Calculated properties

B2GP-PLYP-D3(BJ)//ωB97X-D3(BJ) gives the gas-phase ion-pair formation e⁻ + CoCp(SMe2) → Co(SMe2)⁺ + Cp⁻ + e⁻ (remark: not checked against measurements) a thermochemical threshold energy at 0 K of 7.62 eV.